Within PBEsol, cubic Au1 Nb6 Rh1 (space group #200) is found to have a volume of 17 Å³/atom.